Calculated properties

compound; theory; remark; through-plane migration barrier across the sheet from the deepest site [eV]
one Pd atom on suspended single-layer 1H-WSe2 with a vacancy cluster of one W plus its six nearest-neighbour Se atoms; RPBE on r2SCAN+rVV10 geometries; "not checked against measurements; the empty opening is metastable; leaving the opening costs more"; 0.12